Computed values

Formula & Case & Theory & Remark & Result \\
\hline
wurtzite-type AlN(0001) capacitor with Al-terminated CoAl(001) electrodes at zero bias & idealized single-domain stack with sharp interfaces, film of 8 cation planes, its in-plane lattice imposed on CoAl (CsCl prototype) & r²SCAN+rVV10 & not checked against measurements & out-of-plane zero-field polarization of the structure in the film's middle (counted from the layered hexagonal structure) 138.2 μC/cm²; electric displacement field in the film's middle 141.0 μC/cm²; out-of-plane strain in the film's middle (relative to the bulk at the same in-plane lattice) 0.3 %; mean out-of-plane polar cation-anion offset in the bulk 0.59 Å \\
a shorted capacitor of tetragonal (P4mm) BaTiO3 (001) between Al(001) electrodes & 17 cation planes thick, ending in TiO2, fcc Al strained to fit the film, abrupt single-domain model & r²SCAN+rVV10 & not checked against measurements; carriers spilled into the film in r2SCAN+rVV10, so barriers and fields reflect a pinned band edge, not the interface & out-of-plane zero-field polarization of the structure in the film's middle 29.7 μC/cm²; electric displacement field in the film's middle 29.7 μC/cm² \\
tetragonal PbTiO3(001) film (space group P4mm) between two short-circuited SrO-terminated SrRuO3(001) electrodes & 17 cation planes thick, ending in TiO2, cubic perovskite SrRuO3 strained to fit the film, abrupt single-domain model, with Zr in place of all the outermost cations at its top interface, polarized toward the top interface & r²SCAN+rVV10 & not checked against measurements; a band edge is near the Fermi level in r2SCAN+rVV10, so carriers may spill into the film & out-of-plane zero-field polarization of the structure in the film's middle 63.1 μC/cm² \\
a shorted capacitor of polar (Pca21) ZrO2 (001) between N-ended MoN(0001) electrodes & 8 cation planes thick, NiAs-type MoN strained to fit the film, abrupt single-domain model, polarization counted from cubic fluorite & r²SCAN+rVV10 & not checked against measurements; the electrode is strained by up to 7.6%; an electrode reconstructed & out-of-plane zero-field polarization of the structure in the film's middle (counted from cubic fluorite) 74.4 μC/cm²; electric displacement field in the film's middle 78.5 μC/cm²; out-of-plane strain in the film's middle (relative to the bulk at the same in-plane lattice) -0.8 % \\
short-circuited V(110)/Hf0.5Zr0.5O2(001)/V(110) capacitor with a polar Pca2_1 film & tFE = 8 cation layers, cation-ordered, V (bcc) strained to the FE, abrupt interfaces, single domain, P referenced to Fm-3m fluorite & r²SCAN+rVV10 & not checked against measurements & out-of-plane zero-field polarization of the structure in the film's middle (counted from cubic fluorite) 50.5 μC/cm²; electric displacement field in the film's middle 49.1 μC/cm²; out-of-plane strain in the film's middle (relative to the bulk at the same in-plane lattice) 0.1 %; mean out-of-plane polar cation-anion offset in the bulk 0.29 Å \\
wurtzite-type Al0.67Sc0.33N(0001) capacitor with Ti-terminated TiC(111) electrodes at zero bias & 8-cation-plane alloy slab with ordered zigzag chains of the minor cation, TiC in the NaCl structure epitaxially strained to the slab, atomically abrupt contacts, no domain walls & r²SCAN+rVV10 & not checked against measurements; the electrode is strained by up to 7.1%; a band edge is near the Fermi level in r2SCAN+rVV10, so carriers may spill into the film & out-of-plane zero-field polarization of the structure in the film's middle (counted from the layered hexagonal structure) 104.1 μC/cm²; electric displacement field in the film's middle 102.7 μC/cm² \\
Pt(001)/wz-AlN(0001)/Pt(001) heterostructure under short-circuit conditions & 8-cation-layer film, fcc Pt electrodes strained to the film's lattice, monodomain, sharp interfaces & r²SCAN+rVV10 & not checked against measurements & out-of-plane zero-field polarization of the structure in the film's middle (counted from the layered hexagonal structure) 135.6 μC/cm²; electric displacement field in the film's middle 136.0 μC/cm²; out-of-plane strain in the film's middle (relative to the bulk at the same in-plane lattice) 0.0 %; mean out-of-plane polar cation-anion offset in the bulk 0.59 Å \\
a shorted capacitor of wurtzite Al0.67Sc0.33N (0001) between Ti-ended TiN(111) electrodes & 8 cation planes thick, ordered alloy with zigzag chains of the rarer cation, rock-salt TiN strained to fit the film, abrupt single-domain model, with 1/3 N removed for each outermost cation at its top interface, polarized toward the top interface & r²SCAN+rVV10 & not checked against measurements; the electrode is strained by up to 5.6% & out-of-plane zero-field polarization of the structure in the film's middle (counted from the layered hexagonal structure) 106.5 μC/cm²; electric displacement field in the film's middle 106.5 μC/cm²; out-of-plane strain in the film's middle (relative to the bulk at the same in-plane lattice) 0.2 % \\
W(110)/wz-GaN(0001)/W(110) heterostructure under short-circuit conditions & 8 cation planes thick, bcc W strained to fit the film, single domain & r²SCAN+rVV10 & not checked against measurements; an interface reacted; a band edge is near the Fermi level in r2SCAN+rVV10, so carriers may spill into the film & out-of-plane zero-field polarization of the structure in the film's middle (counted from the layered hexagonal structure) 136.3 μC/cm²; electric displacement field in the film's middle 139.4 μC/cm² \\
short-circuited capacitor of tetragonal P4mm PbTiO3(001) with Co-terminated CoAl(001) electrodes & 17 cation-containing layers, TiO2 facing the electrodes, CoAl of CsCl type strained into registry with the film, atomically abrupt, monodomain & r²SCAN+rVV10 & not checked against measurements; carriers spilled into the film in r2SCAN+rVV10, so barriers and fields reflect a pinned band edge, not the interface & out-of-plane zero-field polarization of the structure in the film's middle 74.3 μC/cm²; electric displacement field in the film's middle 72.0 μC/cm² \\
zero-bias (short-circuit) capacitor with W(110) contacts on both faces of a P42/nmc Hf0.5Zr0.5O2(100) layer & 8 cation planes thick, ordered alloy, clamped to the polar phase's lattice, pseudocubic indices, fourfold axis in the plane along the polar phase's long axis, bcc W strained to fit the film, abrupt single-domain model & r²SCAN+rVV10 & not checked against measurements & out-of-plane zero-field polarization of the structure in the film's middle (counted from cubic fluorite) 1.8 μC/cm²; electric displacement field in the film's middle 1.9 μC/cm²; out-of-plane strain in the film's middle (relative to the bulk at the same in-plane lattice) 0.1 % \\
short-circuited Mo(110)/Hf0.5Zr0.5O2(001)/Mo(110) capacitor with a polar Pca2_1 film & 8 cation planes thick, ordered alloy, bcc Mo strained to fit the film, abrupt single-domain model, polarization counted from cubic fluorite, with 1/2 O removed and 1/2 N added for each outermost cation at its top interface, polarized toward the top interface & r²SCAN+rVV10 & not checked against measurements & out-of-plane zero-field polarization of the structure in the film's middle (counted from cubic fluorite) 52.9 μC/cm²; electric displacement field in the film's middle 52.2 μC/cm²; out-of-plane strain in the film's middle (relative to the bulk at the same in-plane lattice) 0.0 %; mean out-of-plane polar cation-anion offset in the bulk 0.29 Å \\